Formula & Space group & Case & Theory & Remark & Result \\
\hline
GaN & P63mc & interstitial Mg at the threading edge (a-type) dislocation, Burgers vector 1/3⟨11-20⟩, line along [0001], glide plane (1-100), core structure: 8 ring, one defect per 10.4 Å of line & DFT (r2SCAN) & not checked against measurements & transition level above the bulk valence band (+2/0, at the core) 0.98 eV; transition level above the bulk valence band (0/-1, at the core) 1.68 eV; transition level above the bulk valence band (-1/-2, at the core) 1.81 eV \\
gallium monoarsenide & F-43m & Ga-site C at the 30° As-core Shockley partial, Burgers vector 1/6⟨112⟩, line along ⟨110⟩, glide plane (111), core structure: glide set, with its core atoms paired along the line, one defect per 16.0 Å of line & DFT (r2SCAN) & not checked against measurements & transition level above the bulk valence band (+1/0, at the core) 0.31 eV; transition level above the bulk valence band (0/-1, at the core) 0.55 eV; transition level above the bulk valence band (+1/0, in the bulk) 0.85 eV \\
elemental silicon & Fd-3m & substitutional Ni on the Si site at the 90° Shockley partial dislocation, Burgers vector 1/6⟨112⟩, line along ⟨110⟩, glide plane (111), core structure: glide set, with the double-period reconstruction, one defect per 15.4 Å of line & HSE06 on r2SCAN geometries & not checked against measurements & transition level above the bulk valence band (-1/-2, in the bulk) 1.09 eV \\
Ge & Fd-3m & Co on Ge's site at the 30° Shockley partial, Burgers vector 1/6⟨112⟩, line along ⟨110⟩, glide plane (111), core structure: glide set, with its core atoms paired along the line, one defect per 16.1 Å of line & DFT (r2SCAN) & not checked against measurements & transition level above the bulk valence band (0/-1, in the bulk) 0.12 eV; transition level above the bulk valence band (-1/-2, in the bulk) 0.24 eV \\
carborundum & P6_3mc & V_Si at the Si core of the basal-plane 90° Shockley partial, 4H polytype, Burgers vector 1/3⟨1-100⟩, line along ⟨11-20⟩, glide plane (0001), core structure: glide set, with the single-period reconstruction, one defect per 12.3 Å of line & DFT (r2SCAN) & not checked against measurements; a neighbour fills the vacancy at the core or in the bulk & transition level above the bulk valence band (+2/+1, at the core) 0.75 eV; transition level above the bulk valence band (+1/0, at the core) 1.21 eV; transition level above the bulk valence band (0/-1, at the core) 1.88 eV; transition level above the bulk valence band (+2/+1, in the bulk) 0.93 eV; transition level above the bulk valence band (+1/-1, in the bulk) 1.42 eV; transition level above the bulk valence band (-1/-2, in the bulk) 2.01 eV \\